Computed values

Calculations on an isolated pair of neutral Cd and Hg atoms (lowest electronic state found) with scalar-relativistic r2SCAN yield a highest occupied orbital energy (0.4 Å apart) of -5.75 eV, a highest occupied orbital energy (0.45 Å apart) of -5.95 eV, a highest occupied orbital energy (0.5 Å apart) of -5.67 eV, a highest occupied orbital energy (0.6 Å apart) of -1.70 eV, a highest occupied orbital energy (0.7 Å apart) of -3.42 eV and a highest occupied orbital energy (0.8 Å apart) of -4.55 eV.
Calculations on a pair of neutral As and Re atoms in vacuum (lowest electronic state found) with scalar-relativistic r2SCAN yield a highest occupied orbital energy (0.35 Å apart) of -2.61 eV, a highest occupied orbital energy (0.4 Å apart) of -2.92 eV, a highest occupied orbital energy (0.45 Å apart) of -2.99 eV, a highest occupied orbital energy (0.5 Å apart) of -3.47 eV, a highest occupied orbital energy (0.6 Å apart) of -4.51 eV and a highest occupied orbital energy (0.7 Å apart) of -4.53 eV.
With scalar-relativistic r2SCAN, we obtain for an isolated pair of neutral Ba and Au atoms (lowest electronic state found) a highest occupied orbital energy (1.5 Å apart) of -2.35 eV, a highest occupied orbital energy (1.6 Å apart) of -2.26 eV, a highest occupied orbital energy (1.8 Å apart) of -2.05 eV, a highest occupied orbital energy (2 Å apart) of -2.65 eV, a highest occupied orbital energy (2.2 Å apart) of -2.72 eV and a highest occupied orbital energy (2.4 Å apart) of -2.82 eV.
Calculations on a pair of neutral Si and Cl atoms in vacuum (lowest electronic state found) with scalar-relativistic r2SCAN yield a highest occupied orbital energy (0.125 Å apart) of -2.92 eV, a highest occupied orbital energy (0.15 Å apart) of -2.71 eV, a highest occupied orbital energy (0.2 Å apart) of -2.15 eV, a highest occupied orbital energy (0.25 Å apart) of -5.84 eV, a highest occupied orbital energy (0.3 Å apart) of -7.05 eV and a highest occupied orbital energy (0.35 Å apart) of -8.01 eV.
Calculations on a pair of neutral P and Ar atoms in vacuum (lowest electronic state found) with scalar-relativistic r2SCAN yield a highest occupied orbital energy (1 Å apart) of -2.80 eV, a highest occupied orbital energy (1.1 Å apart) of -2.95 eV, a highest occupied orbital energy (1.2 Å apart) of -3.15 eV, a highest occupied orbital energy (1.3 Å apart) of -3.34 eV, a highest occupied orbital energy (1.4 Å apart) of -3.52 eV and a highest occupied orbital energy (1.5 Å apart) of -3.68 eV.
Calculations on an isolated pair of neutral Te and Au atoms (lowest electronic state found) with scalar-relativistic r2SCAN yield a highest occupied orbital energy (0.9 Å apart) of -1.61 eV, a highest occupied orbital energy (1 Å apart) of -2.60 eV, a highest occupied orbital energy (1.1 Å apart) of -5.30 eV, a highest occupied orbital energy (1.2 Å apart) of -6.07 eV, a highest occupied orbital energy (1.3 Å apart) of -5.65 eV and a highest occupied orbital energy (1.4 Å apart) of -5.38 eV.
Calculations on a pair of neutral W and Au atoms in vacuum (lowest electronic state found) with scalar-relativistic r2SCAN yield a highest occupied orbital energy (1.6 Å apart) of -3.74 eV, a highest occupied orbital energy (1.8 Å apart) of -3.92 eV, a highest occupied orbital energy (2 Å apart) of -4.22 eV, a highest occupied orbital energy (2.2 Å apart) of -4.50 eV and a highest occupied orbital energy (2.4 Å apart) of -4.77 eV.
With scalar-relativistic r2SCAN, we obtain for a pair of neutral Mo and In atoms in vacuum (lowest electronic state found) a highest occupied orbital energy (2.4 Å apart) of -3.53 eV and a highest occupied orbital energy (2.6 Å apart) of -3.50 eV.
With scalar-relativistic r2SCAN, we obtain for a pair of neutral S and Cl atoms in vacuum (lowest electronic state found) a highest occupied orbital energy (0.15 Å apart) of -3.78 eV, a highest occupied orbital energy (0.2 Å apart) of -2.49 eV, a highest occupied orbital energy (0.25 Å apart) of -2.31 eV, a highest occupied orbital energy (0.3 Å apart) of -2.22 eV, a highest occupied orbital energy (0.35 Å apart) of -7.07 eV and a highest occupied orbital energy (0.4 Å apart) of -7.98 eV.
With scalar-relativistic r2SCAN, we obtain for an isolated pair of neutral Ar and Ga atoms (lowest electronic state found) a highest occupied orbital energy (0.5 Å apart) of -2.44 eV, a highest occupied orbital energy (0.6 Å apart) of -3.06 eV, a highest occupied orbital energy (0.7 Å apart) of -2.52 eV, a highest occupied orbital energy (0.8 Å apart) of -2.43 eV, a highest occupied orbital energy (0.9 Å apart) of -2.43 eV and a highest occupied orbital energy (1 Å apart) of -2.45 eV.
Calculations on a pair of neutral Cr and In atoms in vacuum (lowest electronic state found) with scalar-relativistic r2SCAN yield a highest occupied orbital energy (0.25 Å apart) of -2.06 eV, a highest occupied orbital energy (0.3 Å apart) of -3.48 eV, a highest occupied orbital energy (0.35 Å apart) of -5.88 eV, a highest occupied orbital energy (0.4 Å apart) of -5.92 eV, a highest occupied orbital energy (0.45 Å apart) of -5.72 eV and a highest occupied orbital energy (0.5 Å apart) of -5.06 eV.
Calculations on an isolated pair of neutral Y and Tc atoms (lowest electronic state found) with scalar-relativistic r2SCAN yield a highest occupied orbital energy (1.3 Å apart) of -4.36 eV, a highest occupied orbital energy (1.4 Å apart) of -3.62 eV, a highest occupied orbital energy (1.5 Å apart) of -3.10 eV, a highest occupied orbital energy (1.6 Å apart) of -2.75 eV, a highest occupied orbital energy (1.8 Å apart) of -3.41 eV and a highest occupied orbital energy (2 Å apart) of -3.33 eV.